Computed values

wurtzite AlN (P63mc), Ir on Al's site, charge 0, spin 1, about C3v symmetry, nucleus: N with 3 Al at 1.90 Å and 1 Ir at 2.06 Å, 2.06 Å from the atom with the most spin by HSE06 -> ¹⁴N A-tensor eigenvalue of smallest magnitude 0.19 MHz, intermediate-magnitude principal value of the ¹⁴N hyperfine tensor 0.19 MHz, largest-magnitude principal value of the ¹⁴N hyperfine tensor -2.26 MHz, core-polarization correction to the ¹⁴N Fermi-contact hyperfine coupling -0.26 MHz